{"compound": "ZnCu2O4", "space_group": "I41/amd, No. 141", "system": "temperature: 1000", "method": "Boltzmann equation in r2SCAN+U", "average phonon linewidth-to-frequency ratio at 1000 K from the Boltzmann transport equation with r2SCAN+U [%]": 5.17}